Calculated properties

Ag<sub>2</sub>CdSnSe<sub>2</sub>S<sub>2</sub> [Fmm2] | r²SCAN+rVV10 | mean Bader atomic volume of silver: 22.9 Å^3 | mean Bader atomic volume of cadmium: 21.3 Å^3 | mean Bader atomic volume of tin: 20.2 Å^3 | mean Bader atomic volume of selenium: 31.9 Å^3 | mean Bader atomic volume of sulfur: 27.6 Å^3
Ti<sub>10</sub>Sn<sub>6</sub>Sb [P-31m] | r2SCAN | mean Bader atomic volume of titanium: 12.8 Å^3 | mean Bader atomic volume of tin: 28.0 Å^3 | mean Bader atomic volume of antimony: 28.0 Å^3
BaAg<sub>2</sub>GaAl [Imm2] | r2SCAN | mean Bader atomic volume of barium: 26.8 Å^3 | mean Bader atomic volume of silver: 24.7 Å^3 | mean Bader atomic volume of gallium: 24.6 Å^3 | mean Bader atomic volume of aluminum: 17.2 Å^3
Ti2Zn5Sn [Pbam] | r2SCAN | mean Bader atomic volume of titanium: 11.4 Å^3 | mean Bader atomic volume of zinc: 15.9 Å^3 | mean Bader atomic volume of tin: 22.4 Å^3
V<sub>2</sub>Fe<sub>3</sub>Al<sub>3</sub> [Immm] | r2SCAN | mean Bader atomic volume of vanadium: 11.8 Å^3 | mean Bader atomic volume of iron: 17.8 Å^3 | mean Bader atomic volume of aluminum: 8.6 Å^3
Zr<sub>2</sub>Co<sub>2</sub>Ir [Immm] | r2SCAN | mean Bader atomic volume of zirconium: 13.6 Å^3 | mean Bader atomic volume of cobalt: 14.4 Å^3 | mean Bader atomic volume of iridium: 22.7 Å^3
Ti<sub>3</sub>PdZn<sub>4</sub> [Pmmn] | r2SCAN | mean Bader atomic volume of titanium: 13.0 Å^3 | mean Bader atomic volume of palladium: 19.2 Å^3 | mean Bader atomic volume of zinc: 15.5 Å^3
In<sub>2</sub>Sn<sub>3</sub>Bi<sub>2</sub> [Pnnm] | r²SCAN+rVV10 | mean Bader atomic volume of indium: 25.7 Å^3 | mean Bader atomic volume of tin: 28.3 Å^3 | mean Bader atomic volume of bismuth: 31.9 Å^3
SrBiAlS4 [P21/m] | r²SCAN+rVV10 | mean Bader atomic volume of strontium: 19.2 Å^3 | mean Bader atomic volume of bismuth: 21.9 Å^3 | mean Bader atomic volume of aluminum: 4.8 Å^3 | mean Bader atomic volume of sulfur: 31.0 Å^3
Ti4Ru3Pd [Pmmm] | r2SCAN | mean Bader atomic volume of titanium: 9.4 Å^3 | mean Bader atomic volume of ruthenium: 20.1 Å^3 | mean Bader atomic volume of palladium: 19.6 Å^3
MnGaGe [P4/nmm] | r2SCAN | mean Bader atomic volume of manganese: 12.1 Å^3 | mean Bader atomic volume of gallium: 16.4 Å^3 | mean Bader atomic volume of germanium: 20.1 Å^3
CuCoGeS<sub>4</sub> [Imma] | r2SCAN | mean Bader atomic volume of copper: 13.6 Å^3 | mean Bader atomic volume of cobalt: 9.3 Å^3 | mean Bader atomic volume of germanium: 10.7 Å^3 | mean Bader atomic volume of sulfur: 20.2 Å^3